Relaxed structures from a DFT study of Ru(EtCp)2 adsorbed on hydroxylated hexagonal La2O3(0001), with 10.0 OH per nm²

They can include metastable forms and reference structures, such as a clean host or a free molecule. Learned potentials proposed many of the starting structures, and made any amorphous part.

A slab (C14H30La36O60Ru), relaxed in r2SCAN+rVV10 with the first 45 atoms held:
141
Lattice="11.7859 0 0 -5.893 10.2069 0 0 0 36" pbc="T T F"
O 1.963 1.134 5
O 5.891 1.134 5
O 9.82 1.134 5
O -0.001 4.536 5
O 3.927 4.536 5
O 7.856 4.536 5
O -1.966 7.938 5
O 1.963 7.938 5
O 5.891 7.938 5
La -0.001 2.267 5.603
La 3.928 2.267 5.603
La 7.856 2.267 5.603
La -1.965 5.67 5.603
La 1.963 5.67 5.603
La 5.892 5.67 5.603
La -3.93 9.072 5.603
La -0.001 9.072 5.603
La 3.928 9.072 5.603
O 3.926 0 7.106
O 7.855 0 7.106
O 11.784 0 7.106
O 1.962 3.402 7.106
O 5.891 3.402 7.106
O 9.82 3.402 7.106
O -0.002 6.805 7.106
O 3.926 6.805 7.106
O 7.855 6.805 7.106
La 1.96 1.131 8.585
La 5.888 1.131 8.585
La 9.817 1.131 8.585
La -0.005 4.533 8.585
La 3.924 4.533 8.585
La 7.853 4.533 8.585
La -1.969 7.936 8.585
La 1.96 7.936 8.585
La 5.888 7.936 8.585
O -0.004 2.265 9.241
O 3.924 2.265 9.241
O 7.853 2.265 9.241
O -1.968 5.668 9.241
O 1.96 5.668 9.241
O 5.889 5.668 9.241
O -3.933 9.07 9.241
O -0.004 9.07 9.241
O 3.924 9.07 9.241
O 5.881 1.048 11.012
O 1.891 1.156 11.041
O 9.891 1.182 11.046
O 5.886 7.934 10.959
O 3.973 4.566 11.106
O 7.781 4.573 11.078
O -1.915 7.88 11.118
O 1.939 7.906 11.128
O -0.002 4.564 11.261
La 3.908 2.21 11.677
La 7.852 2.224 11.684
La 2.047 5.646 11.749
La 5.887 5.782 11.739
La -3.96 9.069 11.745
La -0.002 9.072 11.66
La 3.986 9.111 11.739
La 0.001 2.252 11.796
La -2.07 5.634 11.758
O 5.847 2.781 13.205
O 2.494 3.168 13.333
O 9.178 3.268 13.343
O -4.051 7.12 13.281
O 4.045 7.275 13.29
O 6.03 9.851 13.251
O 3.639 0.137 13.416
O 8.14 0.242 13.392
H 5.88 3.644 13.69
O 0.037 8.656 13.993
O 1.735 5.784 14.14
O -1.672 5.853 14.142
O -0.1 2.352 14.324
O 5.842 5.185 14.269
La 1.926 1.276 14.706
La 5.894 7.829 14.725
La 5.899 0.768 14.756
La 8.067 4.725 14.827
La 9.627 1.414 14.852
La 3.675 4.555 14.866
La -1.991 8.009 14.945
La 2.104 7.977 14.882
La -0.003 4.616 15.165
O 4.154 2.229 15.73
O 7.406 2.489 15.706
O 4.365 9.466 15.825
O -4.083 9.402 15.906
O 3.865 6.632 16.184
O 7.905 6.684 16.301
O 0.07 6.876 16.278
O 1.815 3.526 16.399
O -1.911 3.607 16.397
O 1.692 9.883 16.39
H 7.488 2.3 16.647
H 3.764 9.418 16.582
O -1.11 9.659 16.574
H 4.169 2.26 16.692
H -4.051 8.866 16.704
H 5.803 5.015 16.77
H 0.952 9.746 16.999
H -1.858 10.108 16.98
H 4.101 6.71 17.116
H -0.015 7.324 17.125
H 7.681 6.584 17.235
H 1.983 3.302 17.317
H 9.738 3.53 17.344
C 5.74 4.724 17.81
H 5.7 8.645 17.761
H 3.536 4.768 18.235
H 3.007 8.123 18.35
H 7.89 4.449 18.373
C 4.545 4.601 18.588
C 6.848 4.435 18.663
C 5.793 8.278 18.776
H 9.435 0.279 18.975
H -3.777 8.072 19.084
Ru 5.784 6.18 19.431
C 3.254 8.376 19.386
H 1.888 10.066 19.414
C 7.005 7.995 19.478
C 2.937 9.853 19.628
C 4.691 8.071 19.667
C 4.909 4.235 19.925
C 6.338 4.136 19.962
H 2.62 7.748 20.019
H 3.149 10.133 20.663
H 6.931 3.882 20.827
C 6.661 7.614 20.812
H 3.583 2.907 20.908
H 3.076 4.583 20.923
C 5.238 7.666 20.926
C 3.95 3.934 21.034
H 7.354 7.342 21.593
H 4.66 7.446 21.812
C 4.543 4.086 22.428
H 5.348 3.368 22.596
H 4.955 5.087 22.565
H 3.785 3.915 23.193

A slab (C14H30La36O60Ru), relaxed in r2SCAN+rVV10 with the first 45 atoms held:
141
Lattice="11.7859 0 0 -5.893 10.2069 0 0 0 36" pbc="T T F"
O 1.963 1.134 5
O 5.891 1.134 5
O 9.82 1.134 5
O -0.001 4.536 5
O 3.927 4.536 5
O 7.856 4.536 5
O -1.966 7.938 5
O 1.963 7.938 5
O 5.891 7.938 5
La -0.001 2.267 5.603
La 3.928 2.267 5.603
La 7.856 2.267 5.603
La -1.965 5.67 5.603
La 1.963 5.67 5.603
La 5.892 5.67 5.603
La -3.93 9.072 5.603
La -0.001 9.072 5.603
La 3.928 9.072 5.603
O 3.926 0 7.106
O 7.855 0 7.106
O 11.784 0 7.106
O 1.962 3.402 7.106
O 5.891 3.402 7.106
O 9.82 3.402 7.106
O -0.002 6.805 7.106
O 3.926 6.805 7.106
O 7.855 6.805 7.106
La 1.96 1.131 8.585
La 5.888 1.131 8.585
La 9.817 1.131 8.585
La -0.005 4.533 8.585
La 3.924 4.533 8.585
La 7.853 4.533 8.585
La -1.969 7.936 8.585
La 1.96 7.936 8.585
La 5.888 7.936 8.585
O -0.004 2.265 9.241
O 3.924 2.265 9.241
O 7.853 2.265 9.241
O -1.968 5.668 9.241
O 1.96 5.668 9.241
O 5.889 5.668 9.241
O -3.933 9.07 9.241
O -0.004 9.07 9.241
O 3.924 9.07 9.241
O 5.875 1.053 11.013
O 1.889 1.155 11.037
O 9.892 1.179 11.044
O 5.882 7.936 10.962
O 3.968 4.569 11.115
O 7.776 4.57 11.079
O -1.905 7.88 11.116
O 1.947 7.912 11.13
O 0 4.556 11.255
La 3.897 2.213 11.68
La 7.852 2.219 11.688
La -2.065 5.633 11.74
La 2.038 5.648 11.749
La 5.888 5.783 11.734
La -3.954 9.066 11.737
La 0.003 9.078 11.664
La 3.989 9.116 11.748
La 0 2.248 11.802
O 5.832 2.784 13.217
O 2.441 3.165 13.324
O 9.186 3.267 13.335
O -4.04 7.102 13.275
O 4.046 7.311 13.331
O 6.08 9.855 13.251
O 3.639 0.122 13.405
O 8.144 0.272 13.399
H 5.875 3.657 13.685
O 0.066 8.684 13.999
O 1.749 5.799 14.134
O -1.633 5.863 14.102
O 5.835 5.196 14.244
O -0.126 2.331 14.361
La 1.897 1.239 14.685
La 5.909 7.82 14.741
La 5.881 0.786 14.775
La 8.074 4.754 14.776
La 9.588 1.434 14.894
La 3.68 4.555 14.858
La -1.978 8.014 14.912
La 2.117 7.993 14.907
La 0.01 4.604 15.131
O 4.113 2.217 15.723
O 7.368 2.549 15.738
O 4.353 9.447 15.771
O -4.083 9.39 15.909
O 3.888 6.595 16.233
O -3.823 6.695 16.272
O 0.087 6.866 16.271
O 1.866 3.569 16.43
O -1.918 3.655 16.383
O 1.691 9.957 16.389
H 3.805 2.316 16.63
H 3.902 9.36 16.619
O -1.117 9.63 16.562
H 7.473 2.258 16.651
H -4.05 8.815 16.681
H 0.959 9.791 17.001
H -1.838 10.108 16.982
H -0.012 7.313 17.117
H 9.45 3.744 17.245
H 7.992 6.479 17.216
H 3.84 6.578 17.193
H 1.826 3.595 17.39
H 6.629 4.406 17.418
H -1.499 5.664 17.871
H 5.542 1.819 18.06
H 5.816 6.826 18.308
C 6.508 4.7 18.452
H -2.479 8.02 18.701
H 7.89 2.218 18.838
C -1.783 5.901 18.887
C 6.049 5.969 18.924
H 6.092 0.477 19.056
C 5.852 1.541 19.07
H -1.325 3.147 19.097
C -2.304 7.156 19.327
C 7.047 2.383 19.52
C 6.704 3.837 19.578
H 5 1.693 19.738
Ru 8.023 5.583 19.773
H 0.063 3.793 19.935
C -1.026 3.674 20.009
C -1.646 5.037 20.019
C 5.949 5.897 20.347
H 7.384 2.051 20.505
C 6.351 4.585 20.746
C -2.506 7.074 20.737
H 5.629 6.692 21.002
H -0.955 1.823 21.133
C -1.356 2.833 21.234
C -2.101 5.771 21.163
H 9.35 2.76 21.372
H -2.893 7.857 21.371
H 6.386 4.213 21.76
H -0.932 3.269 22.14
H -2.135 5.403 22.177

A slab (C14H30La36O60Ru), relaxed in r2SCAN+rVV10 with the first 45 atoms held:
141
Lattice="11.7859 0 0 -5.893 10.2069 0 0 0 36" pbc="T T F"
O 1.963 1.134 5
O 5.891 1.134 5
O 9.82 1.134 5
O -0.001 4.536 5
O 3.927 4.536 5
O 7.856 4.536 5
O -1.966 7.938 5
O 1.963 7.938 5
O 5.891 7.938 5
La -0.001 2.267 5.603
La 3.928 2.267 5.603
La 7.856 2.267 5.603
La -1.965 5.67 5.603
La 1.963 5.67 5.603
La 5.892 5.67 5.603
La -3.93 9.072 5.603
La -0.001 9.072 5.603
La 3.928 9.072 5.603
O 3.926 0 7.106
O 7.855 0 7.106
O 11.784 0 7.106
O 1.962 3.402 7.106
O 5.891 3.402 7.106
O 9.82 3.402 7.106
O -0.002 6.805 7.106
O 3.926 6.805 7.106
O 7.855 6.805 7.106
La 1.96 1.131 8.585
La 5.888 1.131 8.585
La 9.817 1.131 8.585
La -0.005 4.533 8.585
La 3.924 4.533 8.585
La 7.853 4.533 8.585
La -1.969 7.936 8.585
La 1.96 7.936 8.585
La 5.888 7.936 8.585
O -0.004 2.265 9.241
O 3.924 2.265 9.241
O 7.853 2.265 9.241
O -1.968 5.668 9.241
O 1.96 5.668 9.241
O 5.889 5.668 9.241
O -3.933 9.07 9.241
O -0.004 9.07 9.241
O 3.924 9.07 9.241
O 5.881 1.047 11.011
O 1.891 1.154 11.042
O 9.89 1.185 11.045
O 5.885 7.936 10.961
O 3.972 4.566 11.108
O 7.78 4.575 11.078
O -1.915 7.879 11.118
O 1.939 7.906 11.127
O -0.001 4.564 11.264
La 3.906 2.209 11.677
La 7.85 2.226 11.684
La 2.048 5.647 11.75
La 5.886 5.784 11.74
La -3.959 9.067 11.746
La -0.002 9.072 11.66
La 3.984 9.114 11.739
La 0.001 2.251 11.796
La -2.068 5.633 11.757
O 5.84 2.776 13.205
O 2.494 3.161 13.337
O 9.175 3.276 13.342
O -4.05 7.124 13.292
O 4.041 7.29 13.296
O 6.035 9.857 13.254
O 3.641 0.128 13.417
O 8.139 0.249 13.388
H 5.882 3.642 13.684
O 0.044 8.654 13.994
O 1.746 5.777 14.142
O -1.668 5.858 14.141
O -0.105 2.351 14.322
O 5.841 5.184 14.254
La 1.919 1.267 14.703
La 5.886 7.84 14.733
La 5.901 0.767 14.756
La 8.067 4.737 14.822
La 9.621 1.419 14.852
La 3.684 4.54 14.87
La -1.986 8.013 14.946
La 2.108 7.97 14.886
La -0.001 4.614 15.159
O 4.144 2.212 15.733
O 7.402 2.497 15.689
O 4.357 9.467 15.833
O -4.075 9.403 15.912
O 3.888 6.62 16.173
O 7.888 6.694 16.318
O 0.077 6.871 16.276
O 1.806 3.522 16.405
O -1.915 3.618 16.393
O 1.711 9.901 16.389
H 7.476 2.329 16.635
H 3.722 9.452 16.563
O -1.095 9.655 16.577
H 4.172 2.246 16.695
H 5.865 5.081 16.743
H -4.079 8.829 16.685
H 0.98 9.77 17.01
H -1.848 10.097 16.981
H 4.057 6.717 17.117
H -0.004 7.324 17.12
H 1.955 3.261 17.316
H -2.032 3.534 17.342
H 7.697 6.554 17.252
C 5.773 4.668 17.738
H 3.552 4.616 18.057
H 5.034 8.499 18.229
C 4.548 4.431 18.438
H 7.9 4.369 18.368
H 2.553 8.354 18.352
C 6.848 4.3 18.604
H 2.385 6.621 18.661
H -4.184 8.106 18.93
C 2.259 7.613 19.099
C 5.37 8.062 19.161
H 1.194 7.763 19.29
H 2.97 1.915 19.473
Ru 5.714 5.923 19.516
C 6.736 7.857 19.527
C 4.857 3.92 19.738
C 6.284 3.84 19.834
C 4.541 7.632 20.25
C 3.055 7.761 20.388
H 4.293 1.325 20.475
C 3.433 1.997 20.46
C 3.862 3.44 20.742
H 6.834 3.492 20.695
H 2.986 4.096 20.725
C 6.765 7.296 20.84
H 2.845 8.746 20.825
H 2.714 7.027 21.125
H 2.71 1.648 21.198
C 5.414 7.161 21.282
H 7.649 7.029 21.397
H 4.29 3.511 21.745
H 5.093 6.769 22.236

A slab (C14H30La36O60Ru), relaxed in r2SCAN+rVV10 with the first 45 atoms held:
141
Lattice="11.7859 0 0 -5.893 10.2069 0 0 0 36" pbc="T T F"
O 1.963 1.134 5
O 5.891 1.134 5
O 9.82 1.134 5
O -0.001 4.536 5
O 3.927 4.536 5
O 7.856 4.536 5
O -1.966 7.938 5
O 1.963 7.938 5
O 5.891 7.938 5
La -0.001 2.267 5.603
La 3.928 2.267 5.603
La 7.856 2.267 5.603
La -1.965 5.67 5.603
La 1.963 5.67 5.603
La 5.892 5.67 5.603
La -3.93 9.072 5.603
La -0.001 9.072 5.603
La 3.928 9.072 5.603
O 3.926 0 7.106
O 7.855 0 7.106
O 11.784 0 7.106
O 1.962 3.402 7.106
O 5.891 3.402 7.106
O 9.82 3.402 7.106
O -0.002 6.805 7.106
O 3.926 6.805 7.106
O 7.855 6.805 7.106
La 1.96 1.131 8.585
La 5.888 1.131 8.585
La 9.817 1.131 8.585
La -0.005 4.533 8.585
La 3.924 4.533 8.585
La 7.853 4.533 8.585
La -1.969 7.936 8.585
La 1.96 7.936 8.585
La 5.888 7.936 8.585
O -0.004 2.265 9.241
O 3.924 2.265 9.241
O 7.853 2.265 9.241
O -1.968 5.668 9.241
O 1.96 5.668 9.241
O 5.889 5.668 9.241
O -3.933 9.07 9.241
O -0.004 9.07 9.241
O 3.924 9.07 9.241
O 5.88 1.051 11.012
O 1.888 1.156 11.037
O 9.891 1.181 11.047
O 5.886 7.933 10.962
O 3.973 4.566 11.113
O 7.781 4.572 11.083
O -1.917 7.881 11.122
O 1.942 7.908 11.13
O -0.002 4.556 11.248
La 3.904 2.208 11.679
La 7.853 2.221 11.689
La -2.062 5.63 11.748
La 2.04 5.647 11.745
La 5.886 5.78 11.736
La -3.966 9.075 11.745
La 0 9.075 11.657
La 3.989 9.113 11.748
La 0.003 2.249 11.803
O 5.84 2.782 13.216
O 6.015 9.862 13.243
O 2.476 3.157 13.327
O 9.187 3.258 13.346
O -4.039 7.145 13.31
O 4.054 7.27 13.305
O 3.619 0.133 13.414
O 8.148 0.26 13.407
H 5.891 3.651 13.689
O 0.042 8.68 13.983
O 1.734 5.794 14.124
O -1.652 5.855 14.111
O 5.861 5.197 14.253
O -0.09 2.353 14.358
La 1.929 1.276 14.717
La 5.891 7.813 14.733
La 5.896 0.779 14.779
La 3.686 4.566 14.84
La 8.079 4.734 14.825
La 9.637 1.429 14.858
La -2.003 8.02 14.892
La 2.097 7.989 14.89
La 0.003 4.639 15.174
O 4.151 2.246 15.728
O 7.412 2.502 15.731
O 4.293 9.412 15.774
O -4.125 9.371 15.885
O 3.869 6.588 16.22
O -3.79 6.675 16.336
O 0.082 6.89 16.272
O 1.867 3.598 16.407
O -1.916 3.67 16.385
O 1.592 9.855 16.398
H 3.882 9.294 16.639
O -1.171 9.652 16.561
H 4.033 2.243 16.682
H 7.515 2.344 16.676
H -4.074 8.82 16.674
H 0.843 9.695 16.993
H -1.92 10.063 17
H -0.046 7.359 17.101
H 3.861 6.598 17.18
H 9.666 3.496 17.309
H -3.605 6.539 17.269
H -0.139 0.295 17.441
H 0.079 2.033 17.358
H 1.991 3.526 17.356
H 8.835 0.815 17.633
H 5.383 7.955 17.991
H 2.146 0.844 18.133
C 0.012 1.186 18.058
H 6.454 5.755 18.307
C 9.229 1.244 18.549
C 1.326 1.072 18.819
H 2.684 7.834 18.764
C 10.604 1.397 18.936
H 4.809 5.636 18.929
C 5.631 7.648 19.013
C 5.776 6.124 19.079
H 1.573 1.999 19.343
H 6.587 8.124 19.256
H 1.278 0.274 19.564
H 7.321 1.608 19.668
C 8.4 1.627 19.653
C 3.158 8.095 19.701
C 4.57 8.129 19.95
H 6.148 5.81 20.056
Ru 3.725 10.126 20.211
C 10.606 1.868 20.29
C 9.255 2.009 20.731
H -0.302 2.083 20.881
C 2.477 8.482 20.896
H 1.408 8.557 21.019
C 4.748 8.541 21.31
H 8.938 2.345 21.706
H 5.699 8.656 21.809
C 3.462 8.759 21.892
H 3.267 9.076 22.905

The free adsorbate (C14H18Ru), relaxed in r2SCAN+rVV10:
33
C14H18Ru
Ru 0.814 -0.182 -0.479
C 1.383 -2.246 -0.065
C -0.045 -2.136 -0.018
C -0.942 -2.474 1.131
C -0.299 -2.288 2.499
C -0.477 -1.715 -1.318
C 0.671 -1.565 -2.154
C 1.823 -1.893 -1.377
H 2.021 -2.542 0.753
H -1.846 -1.862 1.058
H -1.272 -3.515 1.025
H 0.549 -2.962 2.633
H -1.013 -2.495 3.297
H 0.067 -1.266 2.614
H -1.503 -1.546 -1.609
H 0.669 -1.261 -3.19
H 2.846 -1.88 -1.721
C 0.932 1.889 -1.137
C -0.227 1.722 -0.312
C -1.64 2.024 -0.692
C -2.014 3.478 -0.394
C 0.232 1.319 0.984
C 1.657 1.227 0.953
C 2.091 1.582 -0.361
H 0.922 2.195 -2.173
H -1.78 1.815 -1.757
H -2.311 1.351 -0.151
H -1.367 4.164 -0.942
H -1.902 3.695 0.67
H -3.048 3.685 -0.676
H -0.402 1.124 1.837
H 2.295 0.946 1.777
H 3.113 1.613 -0.705
